DFT results

In experiments on unstrained ClCs (ClCs type, Pm-3m), a = 4.12 Å (from d-spacing of (100), powder X-ray diffraction) and the density is 3.988 g/cm³. We ran PBEsol on alpha-ClCs (No. 221) (-0.5% biaxial strain in the (111) plane) and found that its a is 4.055 angstrom, its density is 4.193 g/cm3, its average nearest-neighbor distance ⟨dNN⟩ is 3.505 angstrom, its shortest bond length from Cl to its first coordination sphere is 3.505 angstrom, its maximum distance from Cl to its first-shell neighbors is 3.533 angstrom and its εzz (z normal to the (111) plane) is 0.419 %.